[HSE06 on r2SCAN geometries] low-density a-InGaZnO4 model with ρ = 5.53 g·cm⁻³, H atom (neighbours Ga at 1.74 Å (which has 4 O), Zn at 1.83 Å (3 O), Zn at 2.14 Å (4 O); nearest O at 2.58 and 2.63 Å) at interstitial H (charge -1; as H on metal; nearest metals Ga at 1.7 Å, Zn at 1.8 Å, Zn at 2.1 Å, Zn at 3.3 Å and Ga at 3.7 Å) (remark: such values missed their lab check, which had only other elements; a learned potential made the glass; usually not the lowest form at this charge; includes a lasting rearrangement of the glass): ²H QCC (C_Q) = 0.051 MHz, EFG asymmetry parameter η = 0.40